Calculated properties

formula; symmetry; case; theory; result; lab value
LuPtSn; P-62m; -; DFT (PBE); "density 12.71 g/cm³; mean distance to the nearest neighbour 2.863 Å; lattice constant a 7.467 Å; lattice constant c 3.967 Å; mean distance from the Lu site to its 11 nearest neighbours 3.154 Å"; a = 7.382, c = 3.902 Å (Fe2P type)
Ba2ZrTiO6; Fm-3m; +2% uniaxial strain along [001]; DFT-LDA; "density 6.340 g/cm³; mean distance to the nearest neighbour 2.153 Å; shortest distance from Zr to its first shell of neighbours 2.075 Å; longest distance from Zr to its first shell of neighbours 2.115 Å; mean transverse strain -0.434 %"; -
4H-ZnS; -; started as P63mc; DFT (PBE); "density 4.006 g/cm³; mean distance to the nearest neighbour 2.358 Å; lattice constant a 3.848 Å; lattice constant c 12.60 Å; shortest distance from Zn to another atom 2.357 Å"; "a = 3.814, c = 12.46 Å (4H); ZnS (wurtzite, P63mc): density 4 g/cm³"
Cs2CdPbCl6; Fm-3m; -; DFT (PBEsol); "density 4.190 g/cm³; mean distance to the nearest neighbour 2.866 Å; lattice constant a 10.82 Å; mean distance from the Cl site to its 2 nearest neighbours 2.704 Å"; -